monoclinic SnGeO4 [Cm, #8]
functional: HSE06 hybrid DFT
theoretical bandgap: 3.01 eV